Calculated properties

formula, theory, remark, barrier for exchange with a surface atom [eV]
isolated Al adatom on Al(111) with in-surface Co at a concentration of 1/4 ML, RPBE, "not checked against measurements; the adatom is partly embedded, or the surface buckles under it; the clean slab's structure differs between functionals; the added element's arrangement is assumed", 1.133
lone Ti ad-atom on Cu(110), PBEsol, "the same calculation in r2SCAN+rVV10 missed its lab check on barriers; the adatom is metastable, as it's lower once it enters or rearranges the surface", 0.170